Simulation summary

Al<sub>2</sub>CuNi [P4/mmm, #123]
functional: SevenNet-0 (machine-learned potential)
remark: doubtful: it relaxed to a cell whose proportions differ from the given one's by over 8%
incompressibility: 151 GPa

Br<sub>4</sub>P<sub>4</sub>V<sub>5</sub> [Cm, #8]
functional: PBE
distance from phosphorus to the closest atom in its first coordination shell: 2.265 Å
d<sub>max</sub> from P to its first coordination shell: 2.618 Å

Pd [Im-3m]
functional: AM05
calculated E<sub>g</sub>: 0.0 eV
measured: Pd (Fm-3m): band gap = 0 eV (a metal, no gap)

ordered Mg<sub>0.5</sub>Zn<sub>0.5</sub>O [R-3m, #166], -1% uniaxial strain along [1-100]
functional: PET-OMAD-S (machine-learned potential)
frequency of the lowest Γ-point optical mode (negative values denote imaginary frequencies): 168.2 cm^-1

LiO4I [I41/a]
functional: SevenNet-0 (machine-learned potential)
remark: without LO-TO splitting
maximum zone-center phonon frequency (no LO-TO splitting): 748 cm^-1

ordered GaP<sub>0.8</sub>As<sub>0.2</sub> [I-4m2, #119]
functional: GFN1-xTB (tight binding)
frequency of the lowest Γ-point optical mode (negative values denote imaginary frequencies): 60.49 cm^-1

Se<sub>4</sub>Ti<sub>5</sub> [I4/m, #87], -0.75% biaxial strain in the (001) plane
functional: PBE
density of states within about 0.2 eV of the Fermi energy: 0.730 states/eV per atom
energy difference ΔE with respect to the unstrained lattice: 1.036 meV per atom
average in-plane stress (σ<sub>xx</sub> + σ<sub>yy</sub>)/2 (tensile > 0): -1.333 GPa

B20 MnSi
functional: PBE
a-axis length: 4.528 Å
theoretical density: 5.938 g/cc
average nearest-neighbor distance: 2.287 Å
distance from manganese to the closest atom in its first coordination shell: 2.287 Å
d<sub>max</sub> from Mn to its first coordination shell: 2.777 Å
measured: a = 4.56 Å (cubic), density = 5.826 g/cm³ (X-ray)

Al<sub>2</sub>LaO<sub>6</sub>Y [Imm2, #44]
functional: TPSS
calculated E<sub>g</sub>: 4.3 eV

Co<sub>9</sub>TaTiW [P4mm, #99]
functional: EAM (force field)
Voigt–Reuss–Hill shear modulus: 56.07 GPa
polycrystalline Young's modulus (Hill): 153.0 GPa
C11: 211.7 GPa
C12: 173.1 GPa
C13: 174.8 GPa
C33: 221.1 GPa

Ge<sub>2</sub>Si<sub>2</sub>TiZr [F222, #22]
functional: r2SCAN
remark: doubtful: it includes the strain energy of another functional's geometry
enthalpy of formation: -0.4 eV atom⁻¹

CoFeNi<sub>2</sub> [Pmma, #51]
functional: AM05
magnetization M: 1.4 μB/atom